{"compound": "ordered Sn1.5Ge1.5N4", "space_group": "R-3m", "system": "neutral interstitial Li, relative to the pure elements, supercell of 28 atoms", "method": "DFT-PBE", "remark": "doubtful: it includes the strain energy of another functional's geometry", "formation enthalpy [eV]": 1.21}
{"compound": "Sr3As2O8", "space_group": "R-3m", "system": "neutral O vacancy (3-fold site), 52-atom cell, from the pure elements", "method": "MACE-MPA-0+D3(BJ) (machine-learned potential)", "formation enthalpy [eV]": 3.03}
{"compound": "Ga2InYO6", "space_group": "R3", "system": "neutral Y on the In site, relative to the pure elements, supercell of 40 atoms", "method": "DFT-PBE", "formation enthalpy [eV]": -4.58}
{"compound": "Pd5TlAs", "space_group": "P4/mmm", "system": "neutral Tl vacancy, 28-atom cell, from the pure elements", "method": "DFT-r2SCAN", "formation enthalpy [eV]": 2.44}
{"compound": "BaPtSi3", "space_group": "I4mm", "system": "neutral Ba vacancy, 25-atom cell, from the pure elements", "method": "PET-OMAD-S (machine-learned potential)", "formation enthalpy [eV]": 3.37}
{"compound": "In2BP2As", "space_group": "I-4m2", "system": "neutral As on the B site, relative to the pure elements, supercell of 30 atoms", "method": "DFT-r2SCAN", "formation enthalpy [eV]": -0.90}
{"compound": "GeSb2SeTe3", "system": "neutral Te on the Se site in a sheet, relative to the pure elements, supercell of 28 atoms", "method": "MACE-MPA-0 (machine-learned potential)", "formation enthalpy [eV]": 0.19}
{"compound": "TiGeO4", "space_group": "Cmmm", "system": "neutral Ge vacancy defect, relative to the pure elements, supercell of 24 atoms", "method": "DFT (LDA)", "remark": "doubtful: it includes the strain energy of another functional's geometry", "formation enthalpy [eV]": 10.76}
{"compound": "CuPt-ordered GaP0.5As0.5", "system": "neutral Ga on the As site, relative to the pure elements, supercell of 28 atoms", "method": "WC", "formation enthalpy [eV]": 2.15}
{"compound": "SbAs", "space_group": "R3m", "system": "neutral As vacancy defect, supercell size: 32 atoms, chemical potential limit: As-rich", "method": "LAK", "remark": "doubtful: it includes the strain energy of another functional's geometry", "formation enthalpy [eV]": 1.10}
{"compound": "HfTiN2", "space_group": "C2", "system": "neutral Hf vacancy (site 3 of 3), 36-atom cell, from the pure elements", "method": "DFT-PBEsol", "remark": "doubtful", "formation enthalpy [eV]": 2.78}
{"compound": "Zr4S2Se3Te3", "space_group": "P3m1", "system": "neutral Zr vacancy (site 1 of 4), 48-atom cell, from the pure elements", "method": "DFT (LDA)", "remark": "doubtful: it includes the strain energy of another functional's geometry", "formation enthalpy [eV]": 4.45}
{"compound": "ordered Ge1.5Si1.5N4", "space_group": "C2", "system": "neutral Si vacancy defect (site 1 of 2), relative to the pure elements, supercell of 28 atoms", "method": "PET-OMat-S (machine-learned potential)", "formation enthalpy [eV]": 10.11}
{"compound": "3C-SiC", "system": "neutral interstitial H, supercell size: 32 atoms, chemical potential limit: C-rich", "method": "PBE+D3(BJ)", "remark": "doubtful: it includes the strain energy of another functional's geometry", "formation enthalpy [eV]": 2.53}
{"compound": "ordered Zr0.25Ti0.75Si", "space_group": "Pm", "system": "neutral interstitial B, relative to the pure elements, supercell of 32 atoms", "method": "DFT-PBE", "formation enthalpy [eV]": 1.04}
{"compound": "IrCoNiSi6", "space_group": "Imm2", "system": "neutral Co interstitial, 36-atom cell, from the pure elements", "method": "DFT-PBE", "remark": "doubtful: it includes the strain energy of another functional's geometry", "formation enthalpy [eV]": 0.08}
{"compound": "monoclinic HfO2", "space_group": "P21/c", "system": "neutral O vacancy defect (4-fold site), supercell size: 24 atoms, chemical potential limit: O-rich", "method": "WC", "remark": "doubtful: it includes the strain energy of another functional's geometry", "formation enthalpy [eV]": 6.70}
{"compound": "La2Ti2O7", "space_group": "Cmc21", "system": "neutral La vacancy (7-fold site), 44-atom cell, from the pure elements", "method": "SevenNet-0 (machine-learned potential)", "formation enthalpy [eV]": 11.90}
{"compound": "ZrO2", "space_group": "Pca21", "system": "neutral O vacancy (3-fold site), 24-atom cell, O-rich", "method": "DFT-PBE", "remark": "doubtful: it includes the strain energy of another functional's geometry", "formation enthalpy [eV]": 6.01}
{"compound": "ordered Ta1.5Nb0.5O5", "space_group": "Amm2", "system": "neutral O vacancy defect (site 1 of 6), relative to the pure elements, supercell of 28 atoms", "method": "DFT-PBE", "formation enthalpy [eV]": 6.02}
{"compound": "ordered Ba0.25Sr0.75F2", "space_group": "Pm-3m", "system": "neutral interstitial H, relative to the pure elements, supercell of 24 atoms", "method": "BLYP", "remark": "doubtful: it includes the strain energy of another functional's geometry", "formation enthalpy [eV]": 2.67}
{"compound": "SnGe6C", "space_group": "P3m1", "system": "neutral Ge vacancy defect (site 4 of 6), relative to the pure elements, supercell of 32 atoms", "method": "SCAN", "remark": "doubtful: it includes the strain energy of another functional's geometry", "formation enthalpy [eV]": 2.42}
{"compound": "MoAsI", "space_group": "P63mc", "system": "neutral Mo-on-I antisite, 24-atom cell, from the pure elements", "method": "DFT (LDA)", "remark": "doubtful: it includes the strain energy of another functional's geometry", "formation enthalpy [eV]": 4.07}
{"compound": "Tl2As2SnS6", "space_group": "P-3", "system": "neutral S-on-Tl antisite, 33-atom cell, from the pure elements", "method": "DFT-PBE", "formation enthalpy [eV]": 1.93}
{"compound": "zinc-blende GaAs", "space_group": "F-43m", "system": "neutral Ga vacancy defect, supercell size: 32 atoms, chemical potential limit: Ga-rich", "method": "DFT-PBEsol", "formation enthalpy [eV]": 3.37}
{"compound": "Cr2FeO4", "space_group": "Fd-3m", "system": "neutral interstitial Li, relative to the pure elements, supercell of 28 atoms", "method": "revPBE", "remark": "doubtful: it includes the strain energy of another functional's geometry", "formation enthalpy [eV]": 0.78}
{"compound": "SnZnAsP", "space_group": "Cc", "system": "neutral interstitial O, relative to the pure elements, supercell of 32 atoms", "method": "DFT-r2SCAN", "formation enthalpy [eV]": -1.43}
{"compound": "Zr3Hf2CN4", "space_group": "Cm", "system": "neutral Zr vacancy defect (site 1 of 3), relative to the pure elements, supercell of 30 atoms", "method": "DFT-PBEsol", "formation enthalpy [eV]": 5.89}
{"compound": "PtNiSi2", "space_group": "Pmc21", "system": "neutral Si vacancy (next to 4 Ni, 2 Pt and 2 Si), 32-atom cell, from the pure elements", "method": "DFT-r2SCAN", "formation enthalpy [eV]": 1.22}
{"compound": "AlAg2Sc", "space_group": "Fm-3m", "system": "neutral Ag vacancy defect, relative to the pure elements, supercell of 32 atoms", "method": "DFT-PBEsol", "formation enthalpy [eV]": 1.00}
{"compound": "Ga2O3", "space_group": "P-1", "system": "neutral interstitial H, supercell size: 30 atoms, chemical potential limit: Ga-rich", "method": "PBE+D3(BJ)", "remark": "doubtful: it includes the strain energy of another functional's geometry", "formation enthalpy [eV]": 0.98}
{"compound": "Zr4CN3", "space_group": "P4/mmm", "system": "neutral N vacancy defect (site 2 of 2), referenced to the elemental phases, 32 atoms per supercell, biaxial ε∥ = +2.4% in (001)", "method": "DFT-PBEsol", "remark": "doubtful", "formation enthalpy [eV]": 3.54}